Calculated properties

HSE06 gives Al2InGa3PAs5 in R3 a formation energy of -0.49 eV per atom.